Calculated properties

When an Y substitutional on La neighboring an O vacancy (Y$_\text{La}$–V$_\text{O}$) in hexagonal lanthana [P$\bar{3}$m1] (charge +1, spin 1/2, on the O site with 6 La at a mean 2.73 Å, about Cs symmetry, nucleus: O with 1 Y at 2.26 Å and 3 La at 2.37 to 2.50 Å, 3.65 Å from the atom with the most spin, mean of 2 alike) is calculated with r2SCAN on HSE06 geometries (remark: in a test radical the isotropic part was over 25% off the all-electron value), the isotropic part of the ¹⁷O hyperfine tensor is -6.55 MHz and the electron–nuclear dipolar coupling constant T for ¹⁷O (A∥ = A$_{iso}$ + 2T) is -1.87 MHz.
When an O atom (bonded to 3 In and 1 Zn; to 2 In and 2 Zn without the defect; 2.99 Å from the defect) at an O vacancy holding two H (charge 0; as two H on metals; the missing O was bonded to 3 In and 1 Zn; nearest metals In at 1.7 Å, Zn at 2.3 Å, In at 2.4 Å, In at 2.7 Å and In at 3.6 Å) in non-crystalline In-Zn oxide of metal composition In:Zn = 1:3 is calculated with r2SCAN meta-GGA (remark: not checked against measurements; a learned potential made the glass; with the core hole its sign may differ), the initial-state oxygen 1s core-electron binding energy minus its mean value in the film without defects is -0.23 eV and the initial-state chemical shift of the O 1s XPS binding energy from the same atom's defect-free value is -0.19 eV.